First-principles data

| crystal | system | functional | remark | result |
|---|---|---|---|---|
| low-density a-InGaZnO₄ (ρ = 4.75 g/cm³) | O atom (bonded to 1 In, 1 Ga and 1 Zn at 1.78 to 2.16 Å), pristine, quenched model 8 | DFT-r2SCAN | such values missed their lab check; a learned potential made the glass | C_Q(¹⁷O) 4.72 MHz; electric field gradient asymmetry parameter 0.33 |
| indium gallium oxide (amorphous, 1 In per 5 Ga) | O atom (bonded to 3 Ga; 2.65 Å from the defect) at an O vacancy holding one H (charge +1; as H on metal; the missing O was bonded to 3 Ga; nearest metals Ga at 1.9 Å, Ga at 2.1 Å, Ga at 2.3 Å, In at 3.0 Å and Ga at 3.4 Å) | HSE06 on r2SCAN geometries | such values missed their lab check; a learned potential made the glass | C_Q(¹⁷O) 5.69 MHz |
| indium zinc oxide (amorphous, 2 In per 1 Zn) | O atom (of a hydroxyl; neighbours Zn at 2.04 Å (which has 4 O), In at 2.21 Å (6 O), In at 2.27 Å (5 O); H at 0.981 Å; 0.98 Å from the defect) at interstitial H (charge +1; as a hydroxyl; nearest metals Zn at 2.4 Å, Zn at 2.5 Å, In at 2.6 Å, In at 2.7 Å and In at 2.9 Å) | DFT-r2SCAN | such values missed their lab check; a learned potential made the glass | C_Q(¹⁷O) -5.34 MHz; electric field gradient asymmetry parameter 0.09 |
| amorphous Ga2O3 | O atom (bonded to 3 Ga; 3.93 Å from the defect) at interstitial H (charge -1; as H on metal; nearest metals Ga at 1.7 Å, Ga at 1.8 Å, Ga at 2.6 Å, Ga at 3.2 Å and Ga at 3.4 Å) | DFT-r2SCAN | such values missed their lab check; a learned potential made the glass; usually not the lowest form at this charge | C_Q(¹⁷O) 5.82 MHz; electric field gradient asymmetry parameter 0.42 |